{"compound": "cubic Ba2SrSeO6", "space_group": "Fm-3m, no. 225", "system": "point defect Ho_Sr, growth conditions giving the lowest defect formation energy", "method": "r2SCAN with HSE06 band edges", "formation energy in the +1 charge state with the Fermi level at the valence band maximum [eV]": -1.53}
{"compound": "tetragonal ordered CuIn0.5Al0.5Se2", "space_group": "I-42m, no. 121", "system": "point defect Co_Cu, growth conditions giving the lowest defect formation energy", "method": "r2SCAN with HSE06 band edges", "remark": "further charges may be stable", "formation energy in the +1 charge state with the Fermi level at the valence band maximum [eV]": -0.50, "formation energy in the 0 charge state with the Fermi level at the valence band maximum [eV]": 0.46}
{"compound": "monoclinic BaAsSe3", "space_group": "P2_1/c, no. 14", "system": "point defect N_Se, at (0.13, 0.19, 0.95), Wyckoff 4e, for the growth condition that minimizes the defect's E_f", "method": "r2SCAN+rVV10 with HSE06 band edges", "formation energy in the +1 charge state with the Fermi level at the valence band maximum [eV]": 2.98, "formation energy in the 0 charge state with the Fermi level at the valence band maximum [eV]": 3.74, "formation energy in the -1 charge state with the Fermi level at the valence band maximum [eV]": 4.61}
{"compound": "ZnAl2O4 spinel", "space_group": "Fd-3m, no. 227", "system": "point defect Mg_Al, growth conditions giving the lowest defect formation energy", "method": "r2SCAN with HSE06 band edges", "remark": "further charges may be stable", "formation energy in the +1 charge state with the Fermi level at the valence band maximum [eV]": 2.47, "formation energy in the 0 charge state with the Fermi level at the valence band maximum [eV]": 1.79, "formation energy in the -1 charge state with the Fermi level at the valence band maximum [eV]": 2.86}
{"compound": "tetragonal BaCuSF", "space_group": "P4/nmm, no. 129", "system": "point defect V_S, growth conditions giving the lowest defect formation energy", "method": "r2SCAN with HSE06 band edges", "remark": "further charges may be stable", "formation energy in the +2 charge state with the Fermi level at the valence band maximum [eV]": 0.85, "formation energy in the +1 charge state with the Fermi level at the valence band maximum [eV]": 1.95, "formation energy in the 0 charge state with the Fermi level at the valence band maximum [eV]": 2.42}
{"compound": "tetragonal ordered ZnTe0.5Se0.5", "space_group": "P-4m2, no. 115", "system": "point defect Ni_Zn, growth conditions giving the lowest defect formation energy", "method": "r2SCAN+rVV10 with HSE06 band edges", "formation energy in the +1 charge state with the Fermi level at the valence band maximum [eV]": 0.62, "formation energy in the 0 charge state with the Fermi level at the valence band maximum [eV]": 0.55, "formation energy in the -1 charge state with the Fermi level at the valence band maximum [eV]": 1.98, "formation energy in the -2 charge state with the Fermi level at the valence band maximum [eV]": 4.50}
{"compound": "B-Ta2O5", "space_group": "C2/c", "system": "interstitial Ar, in the growth that favours it most", "method": "r2SCAN with HSE06 band edges", "remark": "further charges may be stable", "formation energy in the +3 charge state with the Fermi level at the valence band maximum [eV]": 0.22, "formation energy in the +2 charge state with the Fermi level at the valence band maximum [eV]": 1.84, "formation energy in the +1 charge state with the Fermi level at the valence band maximum [eV]": 3.68, "formation energy in the 0 charge state with the Fermi level at the valence band maximum [eV]": 5.04, "formation energy in the -1 charge state with the Fermi level at the valence band maximum [eV]": 9.79}
{"compound": "monoclinic Mg2ZnTe3", "space_group": "Cc, no. 9", "system": "point defect H_i, growth conditions giving the lowest defect formation energy", "method": "r2SCAN+rVV10 with HSE06 band edges", "formation energy in the +1 charge state with the Fermi level at the valence band maximum [eV]": 0.79, "formation energy in the -1 charge state with the Fermi level at the valence band maximum [eV]": 3.17}
{"compound": "chalcopyrite AgInS2", "system": "point defect S_In, growth conditions giving the lowest defect formation energy", "method": "r2SCAN with HSE06 band edges", "formation energy in the +2 charge state with the Fermi level at the valence band maximum [eV]": 2.26, "formation energy in the +1 charge state with the Fermi level at the valence band maximum [eV]": 1.78, "formation energy in the 0 charge state with the Fermi level at the valence band maximum [eV]": 2.31, "formation energy in the -1 charge state with the Fermi level at the valence band maximum [eV]": 3.21}
{"compound": "hexagonal ordered LiBaSb0.5As0.5", "space_group": "P-6m2, no. 187", "system": "point defect As_Sb, growth conditions giving the lowest defect formation energy", "method": "r2SCAN+rVV10 with HSE06 band edges", "remark": "Its formation energy is below zero at every Fermi level, so either the crystal takes up this defect in bulk, or a competing phase that would limit it isn't listed", "formation energy in the 0 charge state with the Fermi level at the valence band maximum [eV]": -0.24, "formation energy in the -1 charge state with the Fermi level at the valence band maximum [eV]": 1.38, "formation energy in the -2 charge state with the Fermi level at the valence band maximum [eV]": 3.40}
{"compound": "monoclinic FePS", "space_group": "P2_1/c, no. 14", "system": "point defect Br_S, growth conditions giving the lowest defect formation energy", "method": "r2SCAN with HSE06 band edges", "formation energy in the +1 charge state with the Fermi level at the valence band maximum [eV]": 2.03, "formation energy in the 0 charge state with the Fermi level at the valence band maximum [eV]": 2.80, "formation energy in the -1 charge state with the Fermi level at the valence band maximum [eV]": 4.11}
{"compound": "rutile TiO2", "space_group": "P4_2/mnm, no. 136", "system": "point defect Rh_Ti, growth conditions giving the lowest defect formation energy", "method": "r2SCAN with HSE06 band edges", "remark": "further charges may be stable", "formation energy in the +1 charge state with the Fermi level at the valence band maximum [eV]": -0.45, "formation energy in the 0 charge state with the Fermi level at the valence band maximum [eV]": 0.59, "formation energy in the -1 charge state with the Fermi level at the valence band maximum [eV]": 1.91, "formation energy in the -2 charge state with the Fermi level at the valence band maximum [eV]": 4.80, "formation energy in the -3 charge state with the Fermi level at the valence band maximum [eV]": 8.95}